crystal & space group & theory & mixing enthalpy with respect to Amm2 Tl$_2$PdClBr$_3$ and Amm2 K$_2$PdClBr$_3$ [meV per atom] \\
\hline
KTlPdClBr$_3$ & Pm & r²SCAN+SOC & 0.989 \\